Computed values

- Ba3Mg4O7 (Immm): MACE-MPA-0 (machine-learned potential) (remark: doubtful: it relaxed to a cell whose proportions differ from the given one's by over 8%) atomic volume 19.0 Å^3/atom